LDA gives Ga2MnTi [Pmmm] a density of states within about 0.2 eV of the Fermi level of 0.730 states/eV per atom, a mean Fermi velocity of 3.158 10⁵ m/s, a spin polarisation near the Fermi level of 14.13 % and a largest spin moment on one atom of 2.434 μB.
r2SCAN predicts that a (001)-oriented surface of ordered W0.5Mo0.5Si2 [I4_1/amd] (film 3.9 angstroms in thickness) has a density of states within about 0.2 eV of the Fermi level of 1.053 states/eV per atom.